Mg<sub>3</sub>Pt<sub>2</sub>Au (P4/mmm), neutral platinum-site vacancy, supercell of 54 atoms | PBEsol | density of states N(E) averaged over approximately E<sub>F</sub> ± 0.4 eV 0.264 states/eV per atom
VW3Se8 (Pmm2), neutral W vacancy (site 3 of 3), 24-atom cell | LDA+SOC | density of states N(E) averaged over approximately E<sub>F</sub> ± 0.4 eV 0.620 states/eV per atom | maximum atom-resolved spin moment 0.003 μ_B
Pd<sub>8</sub>Te<sub>7</sub>Cl (P-3m1), long dopant–dopant distance | MS0 | density of states N(E) averaged over approximately E<sub>F</sub> ± 0.4 eV 0.508 states/eV per atom
Hf<sub>5</sub>Te<sub>4</sub> (I4/m), molybdenum substituting for hafnium (12-fold site), 20% Mo substitution | rev-vdW-DF2 | density of states N(E) averaged over approximately E<sub>F</sub> ± 0.4 eV 0.509 states/eV per atom
ZrTaNb<sub>2</sub> (P4/mmm), neutral zirconium antisite on the tantalum site, supercell of 32 atoms | MGGAC | density of states N(E) averaged over approximately E<sub>F</sub> ± 0.4 eV 1.385 states/eV per atom
WPt<sub>2</sub> (Immm), bismuth substituting for tungsten, 1 of 9 replaced | r²SCAN | density of states N(E) averaged over approximately E<sub>F</sub> ± 0.4 eV 0.508 states/eV per atom
Sc3InN2 (P63/mmc), P substituting for N, 25% P | r²SCAN | density of states N(E) averaged over approximately E<sub>F</sub> ± 0.4 eV 0.324 states/eV per atom
SnGe (P-4m2) | r2SCAN+rVV10+SOC | density of states N(E) averaged over approximately E<sub>F</sub> ± 0.4 eV 0.096 states/eV per atom